Computed values

## cesium thallium copper bromide CsTl2CuBr5 (space group I4/mcm)
r²SCAN+rVV10 results
calculated band gap with spin-orbit coupling: 0.00 eV

## Au2AsP2 (space group C2/m)
r²SCAN results
calculated band gap with spin-orbit coupling: 0.00 eV